Q: What does r2SCAN-D4//ωB97X-D3(BJ) give for the gas-phase dissociative electron attachment e⁻ + Ru(acac)(cod) → Ru(cod) + acac⁻ (acac: acetylacetonato, cod: 1,5-cyclooctadiene) (remark: not checked against measurements)?
A: The Eth (thermochemical, 0 K) is 1.61 eV.